First-principles data

LAK on r2SCAN geometries run on InGaZnO4 (R3m) with Si on 4% of the Ga sites (4.9×10²⁰ cm⁻³), crystal with Ga and Zn in separate layers, periodic array of neutral dopants, at the undoped r2SCAN lattice, no spin-orbit coupling (remark: not checked against measurements) finished: EF − E_CBM = 0.762 eV
HSE06 on r2SCAN geometries run on ZnTe (F-43m) with Al on 6.25% of the Zn sites (1.1×10²¹ cm⁻³), periodic array of neutral dopants, at the undoped r2SCAN+rVV10 lattice, no spin-orbit coupling (remark: not checked against measurements; the sampled k-points may miss some valleys) finished: EF − E_CBM = 0.688 eV
HSE06 on r2SCAN geometries run on wurtzite CdSe (P6₃mc) in which 2.78% of the Cd sites hold Ga, a dopant density of 4.9×10²⁰ cm⁻³, ordered neutral dopants, r2SCAN+rVV10 lattice parameters of the pristine host, spin-orbit coupling neglected (remark: not checked against measurements) finished: electron Fermi energy (EF − Ec) with the donors replaced by host atoms and their electrons compensated by jellium = 1.124 eV
HSE06 on r2SCAN geometries run on SrTiO₃ in the cubic Pm-3m structure with 6.25% of the Ti atoms replaced by Sb (1.0×10²¹ cm⁻³), non-SOC calculation, ordered array of neutral impurities, host at its undoped r2SCAN lattice constants (remark: not checked against measurements; forms that distort the whole host were lower) finished: Fermi level relative to the conduction band minimum in the rigid-band model of the undoped host with the same number of electrons = 0.167 eV, Fermi-level density of states N(EF) for the same number of electrons in rigid host bands = 1.1e+22 per eV per cm³
LAK on r2SCAN geometries run on wurtzite CdSe (P6₃mc) in which 1.39% of the Se sites hold Cl, a dopant density of 2.4×10²⁰ cm⁻³, ordered neutral dopants, r2SCAN+rVV10 lattice parameters of the pristine host, spin-orbit coupling neglected (remark: not checked against measurements) finished: EF − E_CBM = 0.727 eV
TASK on r2SCAN geometries run on wurtzite CdSe (P6₃mc) in which 1.39% of the Se sites hold Br, a dopant density of 2.4×10²⁰ cm⁻³, ordered neutral dopants, r2SCAN+rVV10 lattice parameters of the pristine host, spin-orbit coupling neglected (remark: not checked against measurements) finished: EF − E_CBM = 0.678 eV
TASK on r2SCAN geometries run on As-site-doped BAs (F-43m) with 5.7×10²⁰ Te atoms per cm³ (1.56% of that sublattice), non-SOC calculation, ordered array of neutral impurities, host at its undoped r2SCAN lattice constants (remark: not checked against measurements) finished: electron Fermi energy (EF − Ec) with the donors replaced by host atoms and their electrons compensated by jellium = 0.205 eV
DFT (r2SCAN) run on ZnO in the P63mc structure containing 5.9×10²⁰ molybdenum impurities per cubic centimeter on 1.39% of the zinc lattice positions, regular array of uncharged dopant atoms, r2SCAN-optimized cell of the undoped host, site point group 3m, spin-orbit effects omitted (remark: not checked against measurements) finished: Fermi level relative to the conduction band minimum in the rigid-band model of the undoped host with the same number of electrons = 1.216 eV, Fermi-level density of states N(EF) for the same number of electrons in rigid host bands = 2e+21 per eV per cm³
LAK on r2SCAN geometries run on InGaZnO₄ (R3m) with [W_Ga] = 4.9×10²⁰ cm⁻³ (4% of all Ga sites), Ga and Zn on distinct layers, neutral supercell dopants, host r2SCAN lattice constants, 3m site symmetry, SOC neglected (remark: not checked against measurements; another form is close in energy, and other methods may prefer it) finished: electron Fermi energy (EF − Ec) with the donors replaced by host atoms and their electrons compensated by jellium = 0.763 eV
TASK on r2SCAN geometries run on wurtzite CdSe (P63mc) with In on 2.78% of the Cd sites (4.9×10²⁰ cm⁻³), periodic array of neutral dopants, at the undoped r2SCAN+rVV10 lattice, no spin-orbit coupling (remark: not checked against measurements) finished: EF − E_CBM = 0.838 eV
LAK on r2SCAN+rVV10 geometries run on rhenium-doped 2H-MoS₂ (P63/mmc) at a doping level of 5.8×10²⁰ atoms/cm³ (3.12% Mo-site substitution), neutral dopants periodically arranged in the layered bulk, cell fixed to the undoped r2SCAN+rVV10 one, spin-orbit interaction omitted (remark: not checked against measurements) finished: Fermi level relative to the conduction band minimum in the rigid-band model of the undoped host with the same number of electrons = 0.077 eV, Fermi-level density of states N(EF) for the same number of electrons in rigid host bands = 1.3e+22 per eV per cm³
TASK on r2SCAN geometries run on MgZnO₂:Ta (space group Pmc2₁) with Ta substituting 6.25% of Mg, [Ta_Mg] = 1.3×10²¹ cm⁻³, ordered alloy, periodic array of neutral dopants, at the undoped r2SCAN lattice, site symmetry 1, no spin-orbit coupling (remark: not checked against measurements; another form is close in energy, and other methods may prefer it) finished: electron Fermi energy (EF − Ec) with the donors replaced by host atoms and their electrons compensated by jellium = 1.032 eV
LAK on r2SCAN geometries run on Sb-site-doped AlSb (F-43m) with 2.7×10²⁰ Te atoms per cm³ (1.56% of that sublattice), ordered neutral dopants, r2SCAN+rVV10 lattice parameters of the pristine host, spin-orbit coupling neglected (remark: not checked against measurements) finished: EF − E_CBM = 0.109 eV
HSE06 on r2SCAN geometries run on hexagonal AlN (P63mc) with O substituting for 2.78% of the N atoms (1.3×10²¹ cm⁻³), non-SOC calculation, ordered array of neutral impurities, host at its undoped r2SCAN lattice constants (remark: not checked against measurements) finished: Fermi level relative to the conduction band minimum in the rigid-band model of the undoped host with the same number of electrons = 0.826 eV, Fermi-level density of states N(EF) for the same number of electrons in rigid host bands = 8.9e+21 per eV per cm³
HSE06 on r2SCAN geometries run on InN (P63mc) with Te on 2.78% of the N sites (8.9×10²⁰ cm⁻³), periodic array of neutral dopants, at the undoped r2SCAN lattice, no spin-orbit coupling (remark: not checked against measurements) finished: electron Fermi energy (EF − Ec) with the donors replaced by host atoms and their electrons compensated by jellium = 1.596 eV
TASK on r2SCAN geometries run on S-substituted GaAlAs₂ (P-4m2, 1.56% of As atoms replaced, dopant density 3.4×10²⁰ cm⁻³), ordered alloy, neutral dopants in a periodic supercell, undoped r2SCAN lattice parameters, without SOC (remark: not checked against measurements; the sampled k-points may miss some valleys) finished: electron Fermi energy (EF − Ec) with the donors replaced by host atoms and their electrons compensated by jellium = 0.367 eV
LAK on r2SCAN geometries run on indium-doped Zn₂SnO₄ (P₄₁₂₂) with In substituting on 3.12% of Zn sites (7.7×10²⁰ cm⁻³), ordered neutral dopants, site CN = 6 (O neighbors), undoped-host lattice (r2SCAN), site sym. 2, w/o SOC (remark: not checked against measurements; another form is close in energy, and other methods may prefer it) finished: Fermi level relative to the conduction band minimum in the rigid-band model of the undoped host with the same number of electrons = 0.945 eV, Fermi-level density of states N(EF) for the same number of electrons in rigid host bands = 1.5e+21 per eV per cm³
LAK on r2SCAN geometries run on In-site-doped InAs (F-43m) with 5.6×10²⁰ Zr atoms per cm³ (3.12% of that sublattice), periodic array of neutral dopants, at the undoped r2SCAN+rVV10 lattice, site symmetry 222, no spin-orbit coupling (remark: not checked against measurements; another form is close in energy, and other methods may prefer it; the band is ill-defined, so it's taken as rigid; dopant states pin the Fermi level, so the carrier count is an estimate) finished: EF − E_CBM = 0.354 eV
DFT (r2SCAN) run on Zn₂SnO₄ (P₄₁₂₂), with 6.25% of Zn replaced by Si (1.5 × 10^21 cm^-3), ordered neutral dopants, site CN = 4 (O neighbors), undoped-host lattice (r2SCAN), site sym. 2, w/o SOC (remark: not checked against measurements; another form is close in energy, and other methods may prefer it) finished: electron Fermi energy (EF − Ec) with the donors replaced by host atoms and their electrons compensated by jellium = 1.934 eV